At the r2SCAN+rVV10 level, K2MgSiS4 (space group C2) shows a magnetic moment of 0.00 μB per atom. At the r2SCAN level, hafnium zirconate (space group P2₁2₁2₁) shows a shear modulus G of 101 GPa and a Young's modulus E of 262 GPa. According to r2SCANh, RbReO₃ (space group Cmmm) has a ρ of 7.92 g/cc and a formation energy with respect to competing phases of 112 meV/atom. At the r2SCAN level, an orthorhombic perovskite cadmium metastannate(014) slab shows a specific surface energy of 1.40 J/m². According to r2SCAN+rVV10, MgHgTe₂ (space group R3̄m) has an atomic volume of 35.1 Å^3/atom. At the r2SCAN level, kravtsovite (PdAg₂S) shows an atomic volume of 17.4 Å^3/atom. At the HSE06 level, Sr₂LaH₅O (space group Imm2) shows a theoretical band gap E_g of 2.69 eV. According to r2SCAN, an iron monoboride(112) slab (space group I4₁/amd) (slab: large) has a r²SCAN adsorption energy of O of -0.53 eV.